Formula & Case & Method & Remark & Relative stacking energy, referenced to AbBcBbA BaAcAaB [meV per unit cell] & d$_{int}$ (distance between the layers' facing atomic planes) [Å] & Δφ (electrostatic potential in vacuum, above minus below) [mV] \\
\hline
bilayer of MoSiGeN4 (N-Ge-N-Mo-N-Si-N from the bottom) on MoSi2N4 with its upper layer shifted 1/6 of the cell's long diagonal from AbBcBbA AcCbCcA stacking & sites lettered from the bottom, anions in capitals, strained to a common lattice, AbBcBbA BaAcAaB is at 1/3 & r2SCAN+rVV10 & not checked against measurements & 54.50 & 3.154 & 583.2 \\